First-principles data

At the LDA level, a phosphorus atom occupying a sulfur lattice site (next to 4 Cd) in ordered Cd0.5Zn0.5S (Pmm2, No. 25) (on 1 of 12 sublattice sites) (remark: doubtful) shows a M_tot per cell of 0.015 μB and a maximum site-projected spin moment of 0.002 μB.
According to PBEsol, a tin atom occupying an aluminum lattice site in zincblende AlAs (F-43m, No. 216) (Sn doping level: 12.5%) (remark: doubtful) has a M_tot per cell of 0.213 μB and a maximum site-projected spin moment of 0.004 μB.
According to r2SCAN, a vanadium atom occupying a calcium lattice site in scheelite-type CaMoO4 (I41/a, No. 88) (on 1 of 8 sublattice sites) has a M_tot per cell of 3 μB.
According to PBEsol, a neutral Fe vacancy (8-fold site) in V4CrFe3 (P4/mmm) (32-atom cell) (remark: doubtful) has a M_tot per cell of 2.203 μB.
At the PBEsol level, a magnesium atom occupying a silicon lattice site in eulytite (Bi4Si3O12) (on 1 of 6 sublattice sites) shows a M_tot per cell of 1.999 μB and a maximum site-projected spin moment of 0.118 μB.
At the BEEF-vdW level, an arsenic atom occupying a sulfur lattice site (site 4 of 6) in HfSnS3Se (P3m1, No. 156) (on 1 of 18 sublattice sites) (remark: doubtful: the moment doesn't fit the electron count, so bands are partly filled on this k-mesh) shows a M_tot per cell of 0.838 μB and a maximum site-projected spin moment of 0.183 μB.
At the r2SCAN level, a neutral Sr-on-Ru antisite in Sr2GdRuO6 (P21/c) (40-atom cell) (remark: not the ground state) shows a M_tot per cell of 34 μB and a maximum site-projected spin moment of 6.862 μB.
According to PBEsol, a chromium atom occupying a boron lattice site in low-pressure Mg3BN3 (on 1 of 8 sublattice sites) (remark: doubtful: the moment doesn't fit the electron count, so bands are partly filled on this k-mesh) has a M_tot per cell of 2.781 μB and a maximum site-projected spin moment of 2.007 μB.
At the PBEsol level, Pt substituting for In in wolframite InTaO4 (P2/c) (12.5% Pt) shows a M_tot per cell of 1 μB and a maximum site-projected spin moment of 0.502 μB.
According to r2SCAN, a neutral molybdenum monovacancy (next to 6 Se) in ordered W0.25Mo0.75Se1.75Te0.25 (Pm, No. 6) (calculated in a cell of 24 atoms) (remark: doubtful) has a M_tot per cell of 0.444 μB and a maximum site-projected spin moment of 0.116 μB.
According to r²SCAN+D4, a neutral lanthanum monovacancy in LaCuO3 (P21/c, No. 14) (calculated in a cell of 40 atoms) has a M_tot per cell of 3 μB and a maximum site-projected spin moment of 0.546 μB.
At the PBEsol+SOC level, a molybdenum atom occupying a magnesium lattice site in beta-NaFeO2-type MgSiN2 (on 1 of 8 sublattice sites) shows a M_tot per cell of 1.998 μB, a maximum site-projected spin moment of 1.415 μB and a largest magnitude of the atomic orbital moment μ_L of 0.027 μB.
At the r²SCAN+rVV10 level, a potassium atom occupying a cesium lattice site (10-fold site) in Cs3MnF7 (P4/mbm, No. 127) (on 1 of 12 sublattice sites) shows a M_tot per cell of 12 μB and a maximum site-projected spin moment of 2.567 μB.
According to LDA, a neutral bromine monovacancy in MgMnBi2S4Br2 (C2/m, No. 12) (calculated in a cell of 30 atoms) (remark: not the ground state; doubtful: the moment doesn't fit the electron count, so bands are partly filled on this k-mesh) has a M_tot per cell of 14.83 μB and a maximum site-projected spin moment of 4.191 μB.
At the r²SCAN+rVV10 level, F substituting for O (site 4 of 4) in Cu3Nb2O8 (P-1) (1 in 16) (remark: not the ground state) shows a M_tot per cell of 5 μB and a maximum site-projected spin moment of 0.669 μB.
At the PBEsol level, Zn substituting for Rh in ZrRhPdNi (Pmmm) (1 in 8) (remark: doubtful) shows a M_tot per cell of 0.000 μB.
At the r2SCAN level, a barium atom occupying a rubidium lattice site in ordered Cs1.5Rb0.5CuAs (Pm, No. 6) (on 1 of 4 sublattice sites) (remark: doubtful) shows a M_tot per cell of 0.492 μB and a maximum site-projected spin moment of 0.023 μB.
According to EV93, a palladium atom occupying a zinc lattice site in wurtzite ZnS (P63mc, No. 186) (on 1 of 18 sublattice sites) has a M_tot per cell of 1.996 μB and a maximum site-projected spin moment of 0.943 μB.
According to r²SCAN+rVV10, an iron atom occupying a magnesium lattice site in MgTa2O6 (P42/mnm, No. 136) (on 1 of 4 sublattice sites) has a M_tot per cell of 4 μB and a maximum site-projected spin moment of 3.547 μB.
At the AM05 level, a selenium atom occupying an indium lattice site in wurtzite InAs (on 1 of 18 sublattice sites) (remark: doubtful: the moment doesn't fit the electron count, so bands are partly filled on this k-mesh) shows a M_tot per cell of 0.749 μB and a maximum site-projected spin moment of 0.229 μB.
At the r2SCAN level, Mn substituting for Au in Rb4Au2SbBi (Amm2) (1 in 8) shows a M_tot per cell of 4 μB and a maximum site-projected spin moment of 4.098 μB.
According to PBEsol, a copper atom occupying a ruthenium lattice site in RuIr3Co3 (P63/m, No. 176) (on 1 of 4 sublattice sites) (remark: doubtful) has a M_tot per cell of 15.29 μB.
According to TM, Cu substituting for Sn in CaSnO3 (R-3) (1 in 6) has a M_tot per cell of 1 μB and a maximum site-projected spin moment of 0.441 μB.
According to LDA, Sb substituting for Ge in MnGeN2 (Pna21) (1 in 8) has a M_tot per cell of 0.969 μB and a maximum site-projected spin moment of 4.443 μB.
At the SCAN+rVV10 level, a molybdenum atom occupying a tin lattice site in ZrSnS4 (Pmn21, No. 31) (on 1 of 4 sublattice sites) (remark: doubtful) shows a M_tot per cell of 0.223 μB and a maximum site-projected spin moment of 0.220 μB.
At the HISS level, a manganese atom occupying a copper lattice site (site 2 of 2) in Y2Cu2Te (P-6m2, No. 187) (Mn doping level: 12.5%) (remark: doubtful) shows a M_tot per cell of 6.077 μB.
At the PBEsol level, a molybdenum atom occupying a tungsten lattice site in Ba2MnWO6 (I4/mmm, No. 139) (on 1 of 4 sublattice sites) (remark: not the ground state; doubtful: the moment doesn't fit the electron count, so bands are partly filled on this k-mesh) shows a M_tot per cell of 18.41 μB and a maximum site-projected spin moment of 3.944 μB.
At the r2SCAN level, a neutral iron monovacancy in FeCo3Si4 (R3, No. 146) (calculated in a cell of 32 atoms) (remark: doubtful) shows a M_tot per cell of 3.526 μB.
At the AM05 level, Te substituting for P in a sheet of RhPCl2 (1 in 9) shows a M_tot per cell of 0.998 μB and a maximum site-projected spin moment of 0.283 μB.
According to LDA, a neutral copper monovacancy in CsCuS (Cmcm, No. 63) (calculated in a cell of 36 atoms) (remark: doubtful) has a M_tot per cell of 0.072 μB and a maximum site-projected spin moment of 0.006 μB.
According to PBEsol, an iron atom occupying a manganese lattice site in SrCaMnSe3 (Cmcm, No. 63) (on 1 of 6 sublattice sites) (remark: not the ground state) has a M_tot per cell of 29 μB and a maximum site-projected spin moment of 4.074 μB.
According to LDA, a neutral cadmium monovacancy (site 3 of 3) in MgCd3Zn2O6 (Pm, No. 6) (calculated in a cell of 24 atoms) has a M_tot per cell of 1.965 μB and a maximum site-projected spin moment of 0.457 μB.